First-principles data

PBE0-D3(BJ) on r2SCAN+rVV10 geometries gives one Cl2 molecule in hydrogenated amorphous carbon (a-C:H) with 36% H (modelled as C96H54) (at one cell's lowest site, centred 1.14 Å from the nearest atom of the undisturbed glass, closest contact Cl to H 2.44 Å) (remark: not checked against measurements; the glass is a bond-switching model; for the intact gas, which may also react with the glass) an insertion energy (from the gas phase, negative when bound) of 1.73 eV.
HSE06 hybrid DFT predicts that an oxygen-on-nitrogen antisite defect next to a nitrogen-site vacancy in sinoite (disilicon dinitride oxide) (charge -1, spin 1/2, about C1 symmetry, nucleus: N with 3 Si at 1.69 to 1.88 Å, 1.88 Å from the atom with the most spin) has a p-projected spin magnetization within the atom's PAW sphere of 0.035 electrons.